DFT results

cubic AlN (F-43m, no. 216), +0.8% biaxial strain in the (001) plane by DFT-r2SCAN => lowest optical phonon frequency at Γ (imaginary shown as negative) 651.3 cm⁻¹, mean electronic dielectric constant ε_∞ 4.269; vs measured: unstrained AlN (zinc blende, F-43m): electronic permittivity 4.2
Al5As2GaN4 (P31m, no. 157) by BLYP => heat of formation -0.91 eV atom⁻¹
AlAs2Ga3In4P6 (Pm, no. 6), -2.4% biaxial strain in the (001) plane by DFT-PBE => cell volume per atom 23.4 Å3/atom
AuCuSn (I4/mmm) by PET-MAD-S 1.6 (machine-learned potential) => heat of formation -0.04 eV atom⁻¹
ilmenite-type AsLiO3 (R-3, no. 148) by DFT-PBEsol (remark: without LO-TO splitting) => highest optical phonon frequency at Γ 713 cm⁻¹
In6GaP2As5 (R3m) by DFT-PBEsol => cell length a 4.221 angstrom, c lattice constant 72.47 angstrom, theoretical density 5.325 g/cm3, average nearest-neighbour interatomic distance 2.558 angstrom
full-Heusler CrRu2Al (Fm-3m) by MACE-MPA-0 (machine-learned potential) (remark: not the ground state) => cell volume per atom 13.5 Å3/atom
PtS4Sn (P2/m, no. 10) by PET-OMat-S+D3(BJ) (machine-learned potential) => heat of formation -0.53 eV atom⁻¹